Computed values

According to HISS, Au₄Ca₂GaIn₂Zn (space group C222) (constrained to the Ba₂Au₄ZnGaIn₂ lattice) has a calculated electronic band gap of 0.0 eV.
At the DFT (LDA) level, I₄OW (space group P1̄) shows a calculated electronic band gap of 0.0 eV.